Within LDA, orthorhombic ZrCuAgS₃ (Cmcm) (remark: doubtful: it includes the strain energy of another functional's geometry) is found to have a formation enthalpy of -0.88 eV per atom.